DFT results

Q: What does r²SCAN give for an O atom (bonded to 1 In, 1 Ga and 1 Zn; 3.29 Å from the defect) at an O vacancy (charge +2; the missing O was bonded to 1 In, 1 Ga and 2 Zn; nearest metals Zn at 1.9 Å, Ga at 2.4 Å, Zn at 2.5 Å, In at 2.6 Å and Ga at 3.4 Å) in am-InGaZnO₄ (remark: not checked against measurements; a learned potential made the glass; includes a lasting rearrangement of the glass; without the cell's charged background, about 0.2 eV higher per unit of positive charge; with the core hole its sign may differ)?
A: The initial-state contribution to the O 1s binding energy shift from the average over O atoms in the defect-free film is 0.18 eV and the defect-induced initial-state shift in the O 1s binding energy of the same atom is 0.00 eV.